| compound | symmetry | case | functional | remark | result |
|---|---|---|---|---|---|
| clean Rh(111) surface | - | surface Rh atom (bonded to H and 9 Rh; level with the adsorbate-free surface's top heavy atom; one of 2 alike) beside reacted B2H6 (split into B2H5 (on Rh) and H (on Rh)), surface concentration Γ = 1.01 nm⁻² | r²SCAN ΔSCF on r²SCAN+rVV10 geometries | its lab check passed, but had no case like this; other products may be lower | core-level Rh 3d5/2 binding energy (from the Fermi level, calibrated to one measured line) 306.80 eV; core-level Rh 3d5/2 binding-energy shift (relative to the substrate's own line) -0.42 eV; initial-state part of the Rh 3d5/2 shift (relative to the substrate's own line) -0.48 eV; final-state (screening) part of the Rh 3d5/2 shift (relative to the substrate's own line) 0.06 eV |
| NiSi | Pnma | (101)-oriented surface, MnP-type structure, axes b < a < c, 18.8 Å slab, relaxed in the 1×1 cell, cut between atomic planes 0.71 Å apart, with Si outermost on both sides, for the outermost Si atom | r2SCAN meta-GGA | - | outward displacement from the bulk site -0.24 Å; lateral displacement from the bulk site 1.78 Å; Bader charge 0.31 e; shortest Si-Ni distance 2.259 Å |
| gaseous BCl2I | - | name: dichloroiodoborane | PBE0-D3(BJ)//ωB97X-D3(BJ) | not checked against measurements | vertical electron affinity 0.37 eV; adiabatic electron affinity 0.90 eV; anion vertical detachment energy 1.94 eV |
| reaction MoCp(CO)2* → MoCp(CO)* + CO* on Mo(321) | - | - | rev-vdW-DF2 | this method missed its lab check; the saddle has no imaginary mode on a rigid slab | activation barrier from the adsorbed reactant 0.22 eV |
| non-crystalline Al2O3 with 7.2 surface OH groups per square nanometer | - | reaction O-H* + Mo(PhEt)2 → O-Mo(PhEt)(PhEt·H)* (Mo(PhEt)2 = bis(ethylbenzene)molybdenum) at a full inhibitor layer of aniline (bound by aniline + OH* → C6H6N* + H2O; 4.5 per nm²), lateral cell area: 1.11 nm² | optB88-vdW//r²SCAN+rVV10 | not checked against measurements; a structure isn't fully relaxed; a surface atom is drawn up, over an unknown barrier; crowded by its periodic images; from a constrained structure, not a true saddle; one patch of a glass that a learned potential made; the slab has a lower form | activation barrier (from the adsorbed state) 9.52 eV |
| the gas-phase dissociative ionization e⁻ + HfCl4(NCMe) → HfCl4 + MeCN⁺ + 2 e⁻ | - | NCMe: acetonitrile | r²SCAN-D4//ωB97X-D3(BJ) | not checked against measurements | thermochemical threshold energy at 0 K 12.40 eV |
| indium zinc oxide (amorphous, 2 In per 1 Zn) | - | In atom (bonded to 6 O; to 5 O without the defect; 3.90 Å from the defect) at an O vacancy (charge +2; the missing O was bonded to 4 In; nearest metals In at 2.0 Å, In at 2.1 Å, In at 2.3 Å, In at 2.6 Å and In at 3.4 Å) | r2SCAN meta-GGA | not checked against measurements; a learned potential made the glass; without the cell's charged background, about 0.2 eV higher per unit of positive charge; with the core hole its sign may differ | initial-state In 1s binding-energy shift (relative to its element's mean in the defect-free film) 0.22 eV; initial-state In 1s binding-energy shift (relative to the same atom without the defect) 0.10 eV |
| an isolated pair of neutral Al and Mo atoms | - | lowest electronic state found, head-on collision, by centre-of-mass energy | scalar-relativistic MP2 | not checked against measurements | distance of closest approach (at 1 eV) 1.987 Å; distance of closest approach (at 3 eV) 1.798 Å; distance of closest approach (at 10 eV) 1.524 Å; distance of closest approach (at 30 eV) 1.282 Å; distance of closest approach (at 100 eV) 1.006 Å; distance of closest approach (at 300 eV) 0.744 Å |
| reaction C2* → 2 C* on Si-terminated tetragonal MoSi2(112) | - | - | r²SCAN+rVV10//rev-vdW-DF2 | not checked against measurements; the surface itself rearranges | reaction energy (each species adsorbed separately) 0.55 eV |
| reaction ZnH(SH)(g) + e⁻ → Zn(SH)⁺(g) + H⁻(g) + e⁻ | - | - | PBE0-D3(BJ)//ωB97X-D3(BJ) | not checked against measurements | thermochemical threshold energy at 0 K 10.80 eV |
| atomic O adsorbed on clean Cu(100) | - | at an adsorbate coverage of 0.99 per square nanometre | r²SCAN+rVV10 | - | net Bader charge on the adsorbate -1.08 e; work function change on adsorption 0.08 eV; magnitude of the adsorbate's Hirshfeld spin moment 0.00 μB |
| bare TaC(100) | - | - | rev-vdW-DF2 | - | work function 3.88 eV |
| C54 TiSi2 | Fddd | Ru migration by the vacancy mechanism, path: the lowest for long-range travel along one line, on Ti's site, paired with a vacancy of Ti | RPBE | a rival form or path lies close; not checked against measurements | migration volume (positive if pressure raises the barrier) 9.9 Å³; slope of the migration barrier with tensile biaxial strain in the (001) plane -134 meV/%; slope of the migration barrier with tensile strain under uniaxial stress along [100] -66 meV/% |
| CF4/Si0.5Ge0.5(100) adsorption system, clean p(2×2) substrate with buckled dimers | - | molecular adsorption, coverage 0.82 nm⁻² | r²SCAN+rVV10 | this method missed its lab check; one random arrangement of the alloy | adsorption energy (negative if bound) -0.23 eV |
| freestanding (111) membrane of 5 cation layers taken from the rhombohedral R3 polymorph of HfO2 | - | indexed on a 5.1 × 5.1 × 5.1 Å cell, with 1 × (OH⁻ added on the positive face and H⁺ added on the negative face) per 44 Å² cell, faces named by its polarization as cut | r²SCAN+rVV10 | not checked against measurements; the film left that phase as it relaxed, and what it became depends on the search | mean cation Bader charge in cation layer 1 (counted from the polarization's positive face) 2.64 e; mean cation Bader charge in cation layer 2 (counted from the polarization's positive face) 2.66 e; mean cation Bader charge in cation layer 3 (counted from the polarization's positive face) 2.66 e; mean cation Bader charge in cation layer 4 (counted from the polarization's positive face) 2.66 e; mean cation Bader charge in cation layer 5 (counted from the polarization's positive face) 2.64 e |
| In-Ga-Zn oxide (amorphous, 4:2:3 metal atomic ratio) | - | O atom (bonded to 2 In and 1 Ga; to 2 In and 2 Ga without the defect; 3.03 Å from the defect) at an O vacancy holding one H (charge +1; as H on metal; the missing O was bonded to 1 In, 1 Ga and 1 Zn; nearest metals Ga at 2.0 Å, Zn at 2.0 Å, In at 2.2 Å, In at 3.2 Å and In at 3.3 Å) | r2SCAN meta-GGA | not checked against measurements; a learned potential made the glass; includes a lasting rearrangement of the glass; without the cell's charged background, about 0.2 eV higher per unit of positive charge; with the core hole its sign may differ | initial-state O 1s binding-energy shift (relative to its element's mean in the defect-free film) 0.20 eV; initial-state O 1s binding-energy shift (relative to the same atom without the defect) -0.35 eV |
| gaseous CuH(dmap)⁻ | - | anion of: (1-dimethylamino-2-propoxo)hydridocopper | ωB97M-V//ωB97X-D3(BJ) | - | ground-state spin multiplicity 1 |
| non-crystalline InGaZnO4 | - | O atom (neighbours Ga at 1.76 Å (which has 4 O), In at 1.99 Å (4 O); 3.55 Å from the defect) at an O vacancy holding one H (charge -1; as H on metal; the missing O was bonded to 2 In and 1 Zn; nearest metals In at 1.9 Å, Zn at 2.2 Å, In at 2.2 Å, Ga at 3.3 Å and Ga at 3.6 Å) | r2SCAN meta-GGA | not checked against measurements; a learned potential made the glass; it may ionize in a larger cell; metals trap two of the electrons, and in HSE06 such forms are almost never as stable as charge +1; includes a lasting rearrangement of the glass; without the cell's charged background, about 0.2 eV higher per unit of positive charge; with the core hole its sign may differ | initial-state O 1s binding-energy shift (relative to its element's mean in the defect-free film) -0.98 eV; initial-state O 1s binding-energy shift (relative to the same atom without the defect) -0.97 eV |
| Cl-for-O substitution in amorphous In-Zn oxide with 1 In to every 1 Zn | - | charge +1, as a chloride ion, with Cl bonded to In at 2.50 Å, In at 2.58 Å, In at 2.86 Å, In at 2.92 Å | r2SCAN meta-GGA | a learned potential made the glass | highest harmonic wavenumber of the defect's atoms, with the host held 282 cm-1; Bader charge of that Cl -0.63 e |
| mitrofanovite Pt3Te4 | R-3m | r2SCAN-optimized geometry | r²SCAN + SOC | without dispersion, so weakly bound layers or chains may lie too far apart | mean Fermi velocity 6.74 ×10⁵ m/s |
| free pair of neutral chromium and mercury atoms | - | lowest state found, impact parameter b = 0, vs. Ecm | scalar-relativistic PBE0 | not checked against measurements | distance of closest approach (at 1000 eV) 0.651 Å; distance of closest approach (at 3000 eV) 0.4681 Å |
| gaseous SiOFBr | - | name: bromofluorooxosilicon | ωB97M-V//ωB97X-D3(BJ) | - | change in the cation's energy on relaxing from the neutral's geometry -0.55 eV; change in the anion's energy on relaxing from the neutral's geometry -1.23 eV |
| gaseous GeCl3(OEt) | - | name: trichloro(ethoxy)germane | B2GP-PLYP-D3(BJ)//ωB97X-D3(BJ) | not checked against measurements; the ion is at best metastable | adiabatic ionization energy 10.14 eV |
| reaction HiPr-amd* → iPr-amd* + H* on Co/Si-terminated CoSi(100) | - | HiPr-amd: N,N'-diisopropylacetamidine, iPr-amd: N,N'-diisopropylacetamidinate | harmonic transition-state theory on optB88-vdW//rev-vdW-DF2 | the same calculation in rev-vdW-DF2 missed its lab check on barriers | log10 of the forward rate constant in s⁻¹ (200 °C) 8.0; log10 of the forward rate constant in s⁻¹ (300 °C) 9.1; log10 of the forward rate constant in s⁻¹ (400 °C) 9.8; log10 of the backward rate constant in s⁻¹ (300 °C, per site at unit coverages) 4.3; log10 of the reaction probability per collision from the gas (300 °C) 0.0 |
| Be-alloyed rock-salt MgO containing 4 Be in place of Mg per 16 formula units | - | (001) thin film with +2% in-plane biaxial strain, single quasirandom configuration, P1 space group | r²SCAN+rVV10 | not checked against measurements | share of O in the valence band edge 0.97; share of O in the conduction band edge 0.51; share of Mg in the conduction band edge 0.34; share of Be in the conduction band edge 0.15 |
| the gas-phase reaction AlH2(EtCp) → AlH + cyclo[C(CH2CH3)CHCH2CHCH] | - | - | ωB97M-V//PBE0-D3(BJ) | this method missed its lab check on main-group barriers; a bond opens before this saddle, over an unknown barrier | activation enthalpy at 298 K (one step) 207.5 kJ/mol |
| a bilayer of WSSe (Se-W-S from the bottom) on MoSe2 sliding from AbA BaB to AbA CbC stacking | - | sites lettered from the bottom, anions in capitals, strained to a common lattice | rev-vdW-DF2 | not checked against measurements | lattice constant 3.261 Å; change in the electrostatic potential step (vacuum above minus below) 4.6 mV; switchable 2D polarization (half the magnitude of the change in the vertical dipole per area) 0.021 pC/m |
| the gas-phase protolysis WOF4 + HCOOH → WO(HCOO)F3 + HF | - | - | collision-limit rate theory on ωB97M-V//ωB97X-D3(BJ) | this method missed its lab check on rates; no saddle was found, and the real rate may be far lower | log10 of an upper bound on the rate constant in cm³ molecule⁻¹ s⁻¹ (100 °C, high-pressure limit) -12.6; log10 of an upper bound on the rate constant in cm³ molecule⁻¹ s⁻¹ (200 °C, high-pressure limit) -12.1; log10 of an upper bound on the rate constant in cm³ molecule⁻¹ s⁻¹ (300 °C, high-pressure limit) -11.7; log10 of an upper bound on the rate constant in cm³ molecule⁻¹ s⁻¹ (400 °C, high-pressure limit) -11.5 |
| β-ZrF4(-111) | - | reaction Zr(OCH3)2* + 2 F* → Zr vacancy + ZrF2(OCH3)2(g) at a top Zr atom (originally bonded to 6 F), 1.80 nm² cell | rev-vdW-DF2//r²SCAN+rVV10 | not checked against measurements | desorption energy of the etch product 2.43 eV |
| N-for-O substitution in amorphous In-Ga oxide with 1 In to every 5 Ga | - | in place of an O atom that had three Ga nearest neighbors at 1.87, 1.91 and 1.92 Å | HSE06 hybrid DFT | a learned potential made the glass; not checked against measurements, and a related check on crystals missed; one site in one model | reaction energy of filling the O vacancy (negative if favourable) (from ½N2, charge 0 when empty and -1 when filled, Fermi level at the conduction band minimum) -0.20 eV; reaction energy of filling the O vacancy (negative if favourable) (from ½N2, charge +2 when empty and -1 when filled, Fermi level at the conduction band minimum) 0.09 eV |
| m-ZrO2 | - | Cu interstitial defect | HSE06 hybrid DFT | a lower state may be missing; less sure for a partly filled d or f shell; the host's gap may be too narrow; this method missed its lab check | transition level above valence band (+3/+2) 0.84 eV; transition level below conduction band (+3/+2) 4.43 eV; transition level above valence band (+2/+1) 2.50 eV; transition level below conduction band (+2/+1) 2.76 eV; transition level above valence band (+1/-1) 4.65 eV; transition level below conduction band (+1/-1) 0.62 eV |
| gaseous butanethiol (BuSH) | - | C atom (bonded to 2 H and 2 C; the higher in binding energy of 2 such), isolated, in vacuum | r²SCAN on r²SCAN+rVV10 geometries | - | Bader charge of C (ground state) 0.06 e; Bader charge of C (with the core hole, counting its charge) -1.05 e |